At the GGA-PBEsol level, triclinic ordered In$_{0.2}$Ga$_{0.8}$As$_{0.2}$P$_{0.2}$Sb$_{0.6}$ (space group P1, triclinic) (remark: doubtful: it relaxed to a cell whose proportions differ from the given one's by over 8%) shows an average volume per atom of 27 Å³/atom.

At the GGA-PBEsol level, tetragonal TaRu$_5$CoAl$_5$ (space group I-4m2, tetragonal) shows a formation enthalpy of -0.7 eV atom⁻¹.